Simulation summary

ωB97X-D3(BJ) run on abstraction reaction MoI4 + SiCl3 → MoI3 + SiCl3I in the gas phase finished: d(Mo-I) for the reacting bond of reactant 1 = 2.53 Å, Mayer bond order (MBO) of the reactive Mo–I bond in the first reactant = 1.28, atomic charge of Mo in the first reactant from Hirshfeld population analysis = 0.34 e
ωB97X-D3(BJ) run on the gas-phase ligand exchange MoOF4 + SiH2I2 → MoOF3I + SiH2FI finished: distance between the newly bonded Mo and I atoms in the first product = 2.60 Å, Mo–I Mayer bond order in the first product (new bond) = 1.21, Hirshfeld stockholder charge on the first product's molybdenum atom = 0.98 e, newly formed Si–F bond distance in product 2 = 1.60 Å, MBO(Si–F) for the new bond in the second product = 1.11, Hirshfeld charge of the silicon atom in the second product = 0.39 e
ωB97X-D3(BJ) run on gas-phase proton-transfer ligand exchange between MoO2I2 and (CH3)3CNH2 forming MoO2((CH3)3CNH)I + HI finished: d(Mo-I) for the reacting bond of reactant 1 = 2.57 Å, Mayer bond order (MBO) of the reactive Mo–I bond in the first reactant = 1.12, atomic charge of Mo in the first reactant from Hirshfeld population analysis = 0.75 e, second reactant's reacting H–N bond length = 1.02 Å, MBO of the reacting H–N bond in reactant 2 = 0.99